Computed values

crystal, symmetry, case, functional, remark, result
RbScTeSe, P1, -, DFT (r2SCAN), -, directionally averaged hole effective mass (harmonic mean) 0.397 m_e; Γ-point frequency of the computational cell's topmost phonon branch 255.2 1/cm; RbScTe2–RbScSe2 mixing energy (R-3m endmembers as reference) 17.59 meV per atom
MgLu3O, Pm-3m, +1% biaxial strain in the (111) plane, PET-OMAD-S (machine-learned potential), -, strain energy 1.962 meV per atom; average in-plane stress (tensile positive) 1.589 GPa
Pb2CdS2Se, Cm, "(001) biaxial strain, ε∥ = +3%, ε⊥ = 0", DFT (PBEsol), -, theoretical direct band gap 1.020 eV
LaAlO3 (lanthanum aluminate), Imma, -, DFT (PBEsol), -, modulus of rigidity (Hill average) 97.95 GPa; modulus of elasticity (Hill average) 251.9 GPa; Poisson's ratio (Voigt–Reuss–Hill average) 0.286; longitudinal sound velocity vl (polycrystalline) 7.046 km s⁻¹; polycrystalline shear wave velocity 3.857 km s⁻¹
Au2PdSn, R3m, -, DFT (r2SCAN), -, ab-plane ρ × λ 11.10 10⁻¹⁶ Ω m²; ρλ product along [001] 10.59 10⁻¹⁶ Ω m²
Zr2AuGa, Cmmm, -, r2SCAN+rVV10, -, volume 19 Å³ per atom
beta-tungsten monoboride, Cmcm, -, hybrid DFT (HSE06), without LO-TO splitting, top zone-centre optical mode 670 1/cm
NbWMoO9, P3m1, -, PET-OMat-S (machine-learned potential), -, frequency of the lowest Γ-point optical mode (negative values denote imaginary frequencies) 116.2 1/cm